First-principles data

DFT-r2SCAN gives Na2LaO6I (R-3) (+2% biaxial strain in the (11-20) plane, other dimensions held) a mean nearest-neighbour (NN) spacing of 2.049 angstrom, a minimum distance from La to its nearest neighbors of 2.396 angstrom and a longest La–X distance (X = first-shell neighbor) of 2.429 angstrom. DFT-r2SCAN predicts that ordered SrZnInAl1.5Ga0.5 (C2) (on the lattice of Sr2Zn2In2Cd3Ga) has a mean nearest-neighbour (NN) spacing of 2.850 angstrom and an avg. 1NN shell distance (Al site) of 2.881 angstrom.